Simulation summary

Ba2Pd4AuGa3 (P-4m2)
functional: r²SCAN
energy of formation: -0.66 eV/atom

MgCdSe2 (P3m1)
functional: r2SCAN+rVV10
energy of formation: -1.03 eV/atom

Ag3MoI2Cl6 (C2/m)
functional: r2SCAN+U+rVV10
energy of formation: -0.67 eV/atom

KHoBeF6 (P21/m)
functional: r²SCAN
energy of formation: -3.92 eV/atom

schreibersite (Fe2NiP)
functional: r²SCAN
energy of formation: -0.31 eV/atom

Sc3Te2 (Pnma)
functional: r²SCAN
energy of formation: -1.09 eV/atom

Ni5Cu2Zn5 (C2/m)
functional: r²SCAN
energy of formation: -0.15 eV/atom

Ag4SF3 (P2/c)
functional: r²SCAN
energy of formation: -0.89 eV/atom

Mg6AuGa2 (P-62m)
functional: r²SCAN
energy of formation: -0.28 eV/atom

Fr2CuAmCl6 (Fm-3m)
functional: r2SCAN+rVV10
energy of formation: -2.04 eV/atom

C6H2N2S2 (P-1)
functional: r2SCAN+rVV10
energy of formation: 0.30 eV/atom

Sr3UO2(TeO3)4 (C2/c)
functional: r²SCAN
energy of formation: -2.22 eV/atom